First-principles data

formula, symmetry, theory, result
Hf3ZrSe4H8, R3m, PBEsol, elastic constant C44 55.44 GPa; ω_max(Γ) of the simulation cell 1408 cm⁻¹; alloy formation enthalpy from the R3m parent compounds HfSeH2 and ZrSeH2 -0.511 meV per atom; Poisson's ratio (Voigt–Reuss–Hill average) 0.228; longitudinal sound speed in the polycrystalline material 5.038 km/s; transverse sound velocity vt of the polycrystalline aggregate 2.992 km/s
SrRuGe3, P63/mmc, PET-OMat-S (machine-learned potential), elastic constant C44 40.02 GPa; Poisson's ratio (Voigt–Reuss–Hill average) 0.266; longitudinal sound speed in the polycrystalline material 4.772 km/s; transverse sound velocity vt of the polycrystalline aggregate 2.696 km/s; θD^el 329.6 K
tetragonal PdIr8, I4/mmm, PET-MAD-S 1.6 (machine-learned potential), elastic constant C44 192.3 GPa; Poisson's ratio (Voigt–Reuss–Hill average) 0.245; longitudinal sound speed in the polycrystalline material 4.803 km/s; transverse sound velocity vt of the polycrystalline aggregate 2.792 km/s; θD^el 379.7 K
CaPd4In2, P42/mnm, PET-OMAD-S (machine-learned potential), elastic constant C44 29.69 GPa; Poisson's ratio (Voigt–Reuss–Hill average) 0.408
trigonal ScRbGeCl6, P312, PET-OMat-S+D3(BJ) (machine-learned potential), elastic constant C44 8.15 GPa; Poisson's ratio (Voigt–Reuss–Hill average) 0.360; longitudinal sound speed in the polycrystalline material 3.053 km/s; transverse sound velocity vt of the polycrystalline aggregate 1.429 km/s; θD^el 153.3 K
Sc7Hf2, P-31m, PET-OMAD-S (machine-learned potential), elastic constant C44 23.26 GPa; Poisson's ratio (Voigt–Reuss–Hill average) 0.298
trigonal Sn4InCu2Au, P-3m1, PET-OMAD-S (machine-learned potential), elastic constant C44 25.26 GPa; Poisson's ratio (Voigt–Reuss–Hill average) 0.356; longitudinal sound speed in the polycrystalline material 3.308 km/s; transverse sound velocity vt of the polycrystalline aggregate 1.565 km/s; θD^el 188.5 K
hexagonal RhLa6Te2, P-62m, PET-OMat-S (machine-learned potential), elastic constant C44 27.98 GPa; Poisson's ratio (Voigt–Reuss–Hill average) 0.273